Calculated properties

r2SCAN+rVV10 predicts that a surface Ga atom (bonded to 3 O, and to F of the adsorbate; 1.3 Å below the adsorbate-free surface's top heavy atom) beside reacted F2 (split into F (on Ga and Zn) and F (on Ga)) on InGaZnO4 (amorphous, 6.9 surface OH per nm²) (adsorbed at a surface density of 0.86 × 10¹⁴ per cm²) (remark: one small patch, and a learned potential made the glass; the surface is metastable, as it has a lower form; other products may be lower) has a shortest bond length Ga-O of 1.87 Å, a longest bond length Ga-O of 1.89 Å and a bond length Ga-F (to the adsorbate) of 1.78 Å.